DFT results

An O atom (neighbours Zn at 2.05 Å (which has 5 O), In at 2.10 Å (5 O), Zn at 2.14 Å (6 O), In at 2.45 Å (5 O); 2.91 Å from the defect) at an O vacancy (charge +1; the missing O was bonded to 3 In; nearest metals In at 1.8 Å, In at 2.3 Å, In at 2.4 Å, Ga at 2.9 Å and Ga at 3.5 Å) in amorphous InGaZnO₄ generated with a cooling rate of 3 K/ps was studied in HSE06 on r2SCAN geometries (remark: a learned potential made the glass; it may ionize in a larger cell; this form is never the stable one in HSE06), where its net s spin on the atom (in its PAW sphere) equals 0.011 electrons and its net p spin on the atom (in its PAW sphere) equals 0.075 electrons.